DFT results

[r²SCAN + T-matrix and Boltzmann transport] beta-silicon carbide, Y-for-Si substitution, charge state -1, free-carrier scattering neglected (remark: this method missed its lab check on dopants that give free carriers; the defect's scattering is probably a little low; may not be converged in the phonon mesh): lattice contribution to the thermal conductivity at 300 K with 1 × 10¹⁷ defects per cm³ = 500 W/mK, lattice thermal conductivity κL (300 K, 1e18 defects/cm³) = 469 W/mK, phonon contribution to the thermal conductivity at 300 K with 1 × 10¹⁹ defects per cm³ = 372 W/mK, lattice contribution to the thermal conductivity at 300 K with 1 × 10²⁰ defects per cm³ = 202 W/mK